Simulation summary

α-yttrium dicarbide, under uniaxial strain of -1% in the [110] direction; HISS; D(E) averaged from about 0.2 eV below to about 0.2 eV above EF: 0.215 states/eV per atom; average vF: 10.80 10⁵ m/s; E_strained − E_unstrained: 0.952 meV atom⁻¹; stress along the uniaxial loading direction (positive for tension): -2.207 GPa